DFT results

Q: What does r2SCAN+rVV10 give for Co2Te2Y5 (space group Cmcm, orthorhombic)?
A: The absolute local spin moment on Co including SOC is 1.40 Bohr magnetons and the net spin magnetisation including spin-orbit coupling is 0.11 μB per formula unit.

Task: estimate the DFT-r2SCAN result for AlCoGaIr (space group P4mm, tetragonal).
Answer: absolute local spin moment on Co including SOC 0.71 Bohr magnetons and net spin magnetisation including spin-orbit coupling 0.46 μB per formula unit

Q: What does DFT-r2SCAN give for Gd7Pt3 (space group P63mc)?
A: The absolute local spin moment on Gd including SOC is 7.24 Bohr magnetons and the net spin magnetisation including spin-orbit coupling is 54.68 μB per formula unit.

Q: What does r2SCAN+rVV10 give for CoTe4V (space group P2/m, monoclinic)?
A: The absolute local spin moment on Co including SOC is 0.41 Bohr magnetons and the absolute local spin moment on V including SOC is 1.70 Bohr magnetons.

Q: What does r2SCAN+U give for BaBr8In2U (space group P2/m, monoclinic)?
A: The absolute local spin moment on U including SOC is 1.86 Bohr magnetons and the net spin magnetisation including spin-orbit coupling is 1.91 μB per formula unit.

Q: What does DFT-r2SCAN give for Fe3NiPt2 (space group C2/m)?
A: The absolute local spin moment on Fe including SOC is 3.14 Bohr magnetons, the absolute local spin moment on Ni including SOC is 0.85 Bohr magnetons, the absolute local spin moment on Pt including SOC is 0.36 Bohr magnetons and the net spin magnetisation including spin-orbit coupling is 10.50 μB per formula unit.

Task: estimate the r2SCAN+U result for CrF6W (space group R-3, rhombohedral).
Answer: absolute local spin moment on Cr including SOC 2.36 Bohr magnetons and absolute local spin moment on W including SOC 1.49 Bohr magnetons

Task: estimate the DFT-r2SCAN result for Fe2GeTa (space group Fm-3m, cubic).
Answer: absolute local spin moment on Fe including SOC 1.59 Bohr magnetons

Task: estimate the r2SCAN+rVV10 result for Ag2Br8RbRe (space group P-1, triclinic).
Answer: absolute local spin moment on Re including SOC 1.78 Bohr magnetons

Q: What does DFT-r2SCAN give for EuO6Sr2Te (space group P21/c, monoclinic)?
A: The absolute local spin moment on Eu including SOC is 6.51 Bohr magnetons and the net spin magnetisation including spin-orbit coupling is 6.97 μB per formula unit.

Task: estimate the r2SCAN+rVV10 result for V2Te3Se (space group Pm).
Answer: absolute local spin moment on V including SOC 1.49 Bohr magnetons

Task: estimate the r2SCAN+U result for GaO6Sr2W (space group P21/c, monoclinic).
Answer: absolute local spin moment on W including SOC 0.42 Bohr magnetons and net spin magnetisation including spin-orbit coupling 0.97 μB per formula unit